DFT results

When ZrS2 (α, P-3m1) is measured, the formation enthalpy is -577.39 kJ/mol, or -1.9948 eV/atom (298 K). According to r2SCAN meta-GGA, ZrS2 [Fd-3m] has a ΔHf of -1.78 eV per atom.

At the r2SCAN meta-GGA level, Y3Fe2Co7 [#166] shows a ΔHf of -0.12 eV per atom.

According to r2SCAN meta-GGA, Ru2AlAs [P4/mmm] has a ΔHf of -0.41 eV per atom.

At the r²SCAN+rVV10 level, Cs2PdAt2Cl4 [#139] shows a ΔHf of -1.34 eV per atom.